First-principles data

According to DFT (r2SCAN), SrPd6Bi4 (P-6m2) has an imaginary part of the dielectric constant due to interband transitions at 0.5 eV of 110, an imaginary part of the dielectric constant due to interband transitions at 0.75 eV of 51, an imaginary part of the dielectric constant due to interband transitions at 1 eV of 28, an imaginary part of the dielectric constant due to interband transitions at 1.25 eV of 27, an imaginary part of the dielectric constant due to interband transitions at 1.5 eV of 21 and an imaginary part of the dielectric constant due to interband transitions at 2 eV of 11.